## Ru₂Al₃ (space group I4/mmm), Bi solute, chemical potentials bounded by the elemental phases or spontaneous vacancy formation, competing compounds not considered
r²SCAN results
remark: this method missed its lab check; this route is in doubt
Q (V_Ru mechanism, equilibrium, Ru-rich, from the most stable site): 8.32 eV
activation energy for Al-vacancy-mediated diffusion at equilibrium under Ru-rich conditions, referenced to the most stable site: 3.06 eV
activation energy for Ru-vacancy-mediated diffusion at equilibrium under Al-rich conditions, referenced to the most stable site: 3.66 eV
Q (V_Al mechanism, equilibrium, Al-rich, from the most stable site): 4.77 eV